Calculated properties

We ran r²SCAN, with HSE06's ε∞ on Gd3Y5O12 in P1, #1 and found that its highest vibration at Γ, with the longitudinal shift is 617 cm⁻¹.